First-principles data

When the recoil ejection of As from the surface of GaAs(110) surface without adsorbates (kick 25° from the outward normal at a random open azimuth to the As atom, which has 3 As-Ga bonds to the surface and is outermost, 1.35 nm² cell at 0 K) is calculated with r2SCAN+rVV10 on r2SCAN geometries (remark: not checked against measurements), the frozen-geometry removal energy E_rem of neutral As is 5.92 eV.
When an isolated neutral Ne–Se atom pair (lowest electronic state found, head-on collision, vs. center-of-mass energy) is calculated with scalar-relativistic Hartree-Fock (remark: not checked against measurements), the apsis of the collision at 1000 eV is 0.4404 Å and the apsis of the collision at 3000 eV is 0.289 Å.
We ran DFT (PBEsol) on the 4-formula-unit SrTiO3 perovskite supercell with 1 Hf substituted for Ti (strained (110) film lattice-matched in plane to SrRuO3, P1 space group, indexed on the pseudocubic cell with a ≤ b) (remark: the same calculation in r2SCAN+rVV10 missed its lab check; for one orientation of the dopants; the cell is polar, so this may be a frozen ferroelectric's response; r2SCAN+rVV10 missed a lab check of how strain shifts anatase's soft mode; omits the quantum motion that keeps real SrTiO3 non-polar) and found that its soft-mode frequency (E ∥ a) is 144 1/cm, its frequency of the b-polarised soft phonon is 42 1/cm, its frequency of the c-polarised soft phonon is 92 1/cm, its soft-mode fraction of the ionic dielectric tensor component ε_ion,aa is 0.19, its soft-mode fraction of the ionic dielectric constant along b is 0.21 and its proportion of the ionic dielectric response along c arising from the soft phonon is 0.12.
We ran HSE06+rVV10 on r2SCAN+rVV10 geometries on single Hf atom on freestanding 1H-WSe2 monolayer with an Se divacancy formed by removing the top and bottom Se atoms of one column (remark: not checked against measurements; leaving the opening costs more) and found that its through-sheet diffusion barrier from where the atom lands is 3.15 eV.
We ran DFT (r2SCAN) on a Ga atom (neighbours O at 1.84, 1.86, 1.91, 1.99 and 2.13 Å; nearest metal Ga at 2.95 Å) in amorphous In-Ga-Zn oxide (In:Ga:Zn = 3:1:1) (defect-free, quenched sample 1) (remark: not checked against measurements; a learned potential made the glass) and found that its Ga 1s XPS binding energy shift (initial-state approximation) referenced to the mean of all Ga sites in the defect-free film is -0.19 eV.
When the reaction Mo(OH)* → Mo* + OH* on Si-terminated hexagonal MoSi2(10-11) is calculated with harmonic transition-state theory on RPBE//rev-vdW-DF2 (remark: the saddle has no imaginary mode on a rigid slab), the log10(kf/s⁻¹) at 200 °C is 0.7, the log10(kf/s⁻¹) at 300 °C is 2.6, the log10(kf/s⁻¹) at 400 °C is 4.0 and the log₁₀(k_−1/s⁻¹), reverse step, per site with θ = 1 for each reacting adsorbate, T = 300 °C is 8.8.
When SiMe3(NHSiMe3) adsorbed on bare monoclinic ZrO2(-111) (coverage 0.75 per nm², reacted: split into SiC3H9 (on O) and SiC3H10N (on Zr), 1 Si-N bond opened) is calculated with r2SCAN+rVV10 (remark: not checked against measurements; other products may be lower), the reactive adsorption energy relative to the gas-phase molecule (negative = exothermic) is -2.11 eV.
When MoO(OH)I2(a) → MoO2I2(a) + H(a) on the Mo(321) facet is calculated with optB88-vdW//rev-vdW-DF2 (remark: the same calculation in rev-vdW-DF2 missed its lab check; a bond is so stretched that an adsorbate may be little more than its pieces; the barrier may be far too high, as the path may not begin at the reactant's lowest pose), the forward activation barrier from the adsorbed reactant is 0.88 eV.
We ran PBE0-D3(BJ) on the gas-phase reaction ZnH(nPr) → ZnH2 + propene and found that its imaginary frequency of the transition state (absolute value) is 813 1/cm, its r‡(C···H), breaking is 1.677 Å, its r‡(Zn···C), breaking is 2.082 Å and its TS Zn-H bond distance (bond being made) is 1.658 Å.
When an Al self-interstitial in YAl3 (space group P63/mmc) is calculated with DFT (r2SCAN) (remark: another form has nearly the same energy), the relaxation volume V_rel calculated with a supercell of 288 lattice sites is 26.5 Å^3 and the separation between the defect atom and its nearest Al neighbour is 2.41 Å.
We ran r2SCAN+rVV10 on SiMe(NMe2)3 adsorbed on hydroxylated α-Al2O3(0001), with 15.3 bridging OH per nm² (adsorbed as the whole molecule, 0.73 per square nanometre) (remark: not checked against measurements) and found that its energy of adsorption, negative when adsorption is favorable is -0.83 eV.
When H at an interstitial site in ordered Ga0.125Al0.875N (space group Cm) (ordered alloy, chemical potentials referenced to the elemental phases) is calculated with r2SCAN with HSE06 band edges (remark: a lower state may be missing; not checked against measurements), the formation energy with the Fermi level at midgap is 1.56 eV and the favored charge state for the Fermi level at the gap center is 1 e.
We ran ωB97M-V/C-PCM//B3LYP-D4 on the aqueous cleavage of the Si-Si bond of SiH3-SiH3 (a cluster model of silicon) by HO2⁻ (keeping its O-O bond) (3 further explicit waters, etchant at 1 mol/L, associative path) (remark: this method missed its lab check; the change with temperature is unreliable) and found that its log10 of the pseudo-first-order Eyring rate constant per bond in s⁻¹ at 80 °C and 1 mol/L etchant is 4.4.
When tetragonal SnO2 (P42/mnm) with 4.17% of the Sn atoms replaced by Nb (1.1×10²¹ cm⁻³) (neutral dopants in a periodic supercell, undoped r2SCAN lattice parameters, without SOC) is calculated with TASK on r2SCAN geometries (remark: the same calculation in HSE06 missed its lab check; dopant states pin the Fermi level, so the carrier count is an estimate), the conductivity effective mass along c (pristine host, rigid-band model, same electron density) is 0.253 m_e and the free-carrier optical mass for light polarized perpendicular to c (rigid-band host, equal electron concentration) is 0.308 m_e.
When the gas-phase reaction GaH2(OEt) → GaH + EtOH is calculated with transition-state theory on CCSD(T)//PBE0-D3(BJ) (remark: not checked against measurements), the log10 of the high-pressure-limit rate constant in s⁻¹ at 200 °C is -12.6, the log10 of the high-pressure-limit rate constant in s⁻¹ at 300 °C is -8.0 and the log10 of the high-pressure-limit rate constant in s⁻¹ at 400 °C is -4.8.
We ran DFT (r2SCAN) on a Cu-on-C substitution in 4H-silicon carbide (space group P63mc) (lattice site of multiplicity 2 and Wyckoff letter a, bonded to 4 Si, bond lengths averaging 1.89 Å) (remark: this charge state isn't settled) and found that its net atomic charge of Cu from Bader analysis, defect charge state +1 is -1.19 e, its net atomic charge of Cu from Bader analysis, defect charge state 0 is -1.56 e and its net atomic charge of Cu from Bader analysis, defect charge state -1 is -1.78 e.